DFT results

[transition-state theory on rev-vdW-DF2//r²SCAN+rVV10 (no better than guessing on published processes)] bare Mo(110) surface relative to amorphous SiO2 with 4.1 OH nm⁻², initial uptake of tetrakis(dimethylamido)molybdenum after the inhibitor (dimethylamino)trimethylsilane (100 Pa; a full layer wherever it stays), precursor supplied at 10 Pa (remark: this method missed its lab check on sticking probabilities; first steps on ideal surfaces, not a film's selectivity; one patch of a glass that a learned potential made; the slab has a lower form; this approach missed its lab check on selectivity; uptake on Mo(110) may be too high; uptake on SiO2 is rough): log10 of the Mo(110)/SiO2 uptake rate ratio at 150 °C = 18.6, log10 of the Mo(110)/SiO2 uptake rate ratio at 250 °C = 15.0